Calculated properties

| compound | symmetry | method | theoretical band-gap energy [eV] |
|---|---|---|---|
| tetragonal Zn3AuCa | I4mm, tetragonal | HSE03 | 0.00 |